{"formula": "CuMnSe₂", "sg": "R3̄m, #166", "xc": "DFT (PBEsol)", "remark": "doubtful: it includes the strain energy of another functional's geometry", "formation energy [eV per atom]": -0.3}
{"formula": "Ti3VSi4", "sg": "Pm", "xc": "DFT (PBEsol)", "formation energy [eV per atom]": -0.7}
{"formula": "cubic HfO₂", "sg": "Fm3̄m, #225", "xc": "DFT (PBEsol)", "remark": "doubtful: it includes the strain energy of another functional's geometry", "formation energy [eV per atom]": -3.5, "experiment": "HfO2 (phase not stated): formation enthalpy = -271.1 kcal/mol (298 K)"}
{"formula": "ReNi₂Si", "sg": "Fm3̄m, #225", "xc": "SevenNet-l3i5 (machine-learned potential)", "formation energy [eV per atom]": 0.1}
{"formula": "InAlGa₂As₂P₂", "sg": "Pm, #6", "xc": "MACE-MPA-0 (machine-learned potential)", "formation energy [eV per atom]": -0.4}
{"formula": "BaAl₂HfO₆", "sg": "I4̄2m, #121", "xc": "MACE-MPA-0 (machine-learned potential)", "formation energy [eV per atom]": -3.0}
{"formula": "In₄Ga₂P₃As₃", "sg": "Cm, #8", "xc": "DFT (r2SCAN)", "remark": "doubtful: it includes the strain energy of another functional's geometry", "formation energy [eV per atom]": -0.4}
{"formula": "PtPdHg₂", "sg": "C2/m, #12", "xc": "PET-OMAD-S (machine-learned potential)", "formation energy [eV per atom]": -0.1}
{"formula": "CaOsO₂S", "sg": "P4/mmm, #123", "xc": "DFT (PBE)", "formation energy [eV per atom]": -1.2}
{"formula": "V₂Se₈I", "sg": "I422, #97", "xc": "DFT (PBE)", "formation energy [eV per atom]": -0.5}
{"formula": "MgAl₂HfO₆", "sg": "P4/mmm, #123", "xc": "MACE-MPA-0 (machine-learned potential)", "formation energy [eV per atom]": -2.8}
{"formula": "Fe₃SO₆", "sg": "R3, #146", "xc": "DFT (LDA)", "formation energy [eV per atom]": -1.2}
{"formula": "1T-VTe₂", "xc": "DFT (LDA)", "formation energy [eV per atom]": -0.3}
{"formula": "CsInSeTe", "sg": "Fmmm", "xc": "DFT (PBE)", "formation energy [eV per atom]": -0.8}
{"formula": "La₂VCrO₆", "sg": "P4/mmm, #123", "xc": "DFT (PBE)", "formation energy [eV per atom]": -2.8}
{"formula": "Co5Al3O9F", "sg": "Pm", "xc": "PBE+U", "formation energy [eV per atom]": -2.2}